* KCNS [Pbcm]: DFT-PBEsol (remark: doubtful) directional harmonic mean hole mass ⟨1/m$_{h}$*⟩⁻¹ 1.402 m0